{"compound": "V3Se5", "space_group": "C2/m", "method": "r2SCAN+rVV10", "atomic volume [A^3/atom]": 23}